Crystal	Space group	Case	Theory	Theoretical band gap [eV]
YReOs₂Si₂	Cmmm	at 6 gigapascals	DFT-PBE	0.00